hexagonal niobium disilicide was studied in r2SCAN+rVV10, where its electronic DOS in a window of about ±0.2 eV centered on the Fermi energy equals 0.352 states/eV per atom.
Sc3RhZn2 intermetallic (P4/mmm, no. 123) (lattice parameters set to Y3RhZn2 values) was studied in PET-OMat-S (machine-learned potential) (remark: without LO-TO splitting), where its highest optical phonon frequency at Γ equals 189 cm⁻¹.
Within OFR2, FeAgO4 (iron silver oxide) (I-4, no. 82) (remark: doubtful: it includes the strain energy of another functional's geometry) is found to have a formation energy of -0.58 eV/atom.
NbSi3CGe3 (R3m, no. 160) was studied in r2SCAN (remark: without LO-TO splitting), where its highest optical phonon frequency at Γ equals 634 cm⁻¹.
Within r2SCAN, Mg2SiSe4 (I-42m, no. 121) is found to have a theoretical density of 3.441 g/cm^3, a mean nearest-neighbour distance of 2.364 angstrom, a lattice parameter a of 6.161 angstrom, a c of 9.982 angstrom and an average Si-site bond length (4 nearest neighbors) of 2.277 angstrom.
Within rVV10, PdNO2F6 (Cmmm, no. 65) (at p = 1.5 GPa) (remark: without LO-TO splitting) is found to have a highest optical phonon frequency at Γ of 2312 cm⁻¹.
Within LC-ωPBE, FeF4 (Cmmm) (-0.75% uniaxial strain along [100]) (remark: not the ground state) is found to have a magnetization M of 0.00 μB/atom.
Within HISS, Fr2PbCl4 (francium lead chloride) (I4/mmm, no. 139) is found to have a calculated band gap of 3.66 eV.